First-principles data

| compound | space group | case | method | remark | result |
|---|---|---|---|---|---|
| rearranged bare monoclinic ZrO2(001) after replacement of 8.4 O/nm² with 2 F each | - | removal of one surface atom as ZrF4(g), cell area 1.07 nm² | r²SCAN+rVV10 | not checked against measurements; a rebuilt layer, which a real surface needn't reach; an upper bound | removal energy (at the easiest site found, with any ligands taken from the surface) 3.63 eV |
| TiSi2 | Cmcm | P trapped at a vacancy of Ti, P next to 8 Si | r2SCAN | rough, from a coarse k-mesh | relaxation volume 7.7 Å³ |
| dissociation of adsorbed Ir(CH2CCH2)(CO)3 to adsorbed Ir(CO)3 and CH2CCH2 on the Ir(111) surface with CH3C preadsorbed at a coverage of 6.2 nm⁻² | - | A = 1.61 nm² | harmonic transition-state theory on rev-vdW-DF2 | this method missed its lab check on clean surfaces' barriers; an adsorbed state may be short-lived | log10 of the forward rate constant in s⁻¹ (200 °C) 9.4; log10 of the forward rate constant in s⁻¹ (300 °C) 10.0; log10 of the forward rate constant in s⁻¹ (400 °C) 10.4 |
| ordered Hf0.5Zr0.5O2 | No. 7 | C dopant on an O site neighboring a La dopant on a Hf site, polar orthorhombic phase, Hf and Zr in alternate (001) planes, charge +1, on the O site with 2 Hf at 2.12 to 2.24 Å and 2 Zr at 2.15 to 2.26 Å, atom: O with 1 C at 1.50 Å, 2 Zr at 2.18 to 2.32 Å and 2 Hf at 2.30 to 2.76 Å, 1.5 Å from the defect | PBEsol ΔSCF on r²SCAN geometries | such values missed their lab check | core-level O 1s binding-energy shift (relative to the same site in the perfect crystal) 1.64 eV; core-level O 1s binding-energy shift (relative to the mean over O's sites in the perfect crystal) 1.87 eV |
| Si(100)-(2×1):H (one H per dimer atom) | - | reaction Si-H* + SiH3(NMe2) → Si-SiH3* + HNMe2 (ligand exchange on a hydrogen-ended surface), simulation cell of area 1.18 nm² | transition-state theory on r²SCAN+rVV10 | not checked against measurements | log10 of the rate constant of crossing the barrier in s⁻¹ (from the adsorbed state, 300 °C) 2.8; log10 of the rate constant of crossing the barrier in s⁻¹ (from the adsorbed state, 400 °C) 4.1 |
| amorphous gallium zinc oxide with an atomic Ga:Zn ratio of 1:1 | - | O atom (neighbours Ga at 1.89 Å (which has 3 O), Zn at 1.92 Å (4 O), Zn at 2.05 Å (4 O), Ga at 2.29 Å (5 O); 2.84 Å from the defect) at an O vacancy holding one H (charge 0; as H on metal; the missing O was bonded to 3 Ga; nearest metals Ga at 1.9 Å, Ga at 2.0 Å, Ga at 2.4 Å, Zn at 2.9 Å and Zn at 3.4 Å) | r2SCAN | a learned potential made the glass; it may ionize in a larger cell; this form is never the stable one in HSE06 | net s spin on the atom (in its PAW sphere) 0.005 electrons; net p spin on the atom (in its PAW sphere) 0.033 electrons |
| clean (110) surface of InSb | - | reaction AsH3(g) → AsH2* + H* (dissociative adsorption; AsH2 goes to the In atom and H to the Sb atom) at two bonded surface atoms (bare In and bare Sb), surface supercell of 1.80 nm² | RPBE//r²SCAN+rVV10 | r2SCAN+rVV10 missed its lab check on barriers | activation barrier (from the adsorbed state) 1.12 eV; transition-state energy (relative to the separated reactants) 1.09 eV; reverse barrier 0.75 eV |
| low quartz (SiO2) | - | Hf dopant on a Si site neighboring a N dopant on an O site, charge state +1, total spin 1, approximate point group C1 | DD-PBE0 on HSE06 geometries | - | net spin on all the Hf atoms -0.02 electrons; net spin on all the N atoms 1.88 electrons; net spin on all the O atoms 0.13 electrons; net spin on all the Si atoms 0.01 electrons |
| the reaction Ni(tmeda)Cl2* + Al(N(CH3)2)2* → Ni(tmeda)Cl* + Al(N(CH3)2)2Cl* on Al-terminated NiAl(100) | - | tmeda: tetramethylethylenediamine | RPBE//rev-vdW-DF2 | the barrier may be far too high, as the path may not begin at the reactant's lowest pose | activation barrier from the separately adsorbed reactants 1.27 eV |
| splitting of Mo(PF3)6* into Mo(PF3)5* and PF3* on the (110) face of molybdenum with preadsorbed iodine at 3.4 × 10¹⁴ cm⁻² | - | A = 1.75 nm² | optB88-vdW//rev-vdW-DF2 | the same calculation in rev-vdW-DF2 missed its lab check on clean surfaces' barriers; a ligand is bound by another atom than usual; the barrier may be too high, as the path starts above the reactants' lowest state; only an estimate, as no saddle converged | activation barrier from the adsorbed reactant 1.83 eV |
| m-HfO2 | - | Al dopant on a Hf site neighboring a Sc dopant on a Hf site, charge -1, spin 1/2, about C1 symmetry, nucleus: Hf with 7 O at 2.03 to 2.28 Å, 3.68 Å from the atom with the most spin | PBEsol on HSE06 geometries | this charge is never the stable one; the isotropic part lacks core polarization | isotropic ¹⁷⁷Hf hyperfine coupling a -4.33 MHz; axial ¹⁷⁷Hf hyperfine coupling b (A∥ = a + 2b) 1.03 MHz |
| SiH3(NMe2) adsorbed on AlN(0001), with OH on three in four of the top Al atoms and H2O on the rest | - | coverage 1.00 per nm², reacted: SiC2H10N (with H from the surface, unbound) | rev-vdW-DF2//r²SCAN+rVV10 | not checked against measurements; the slab has an unscreened polarization field; the surface is metastable, as it has a lower form; other products may be lower | reactive adsorption energy from the gas (negative if exothermic) -0.55 eV |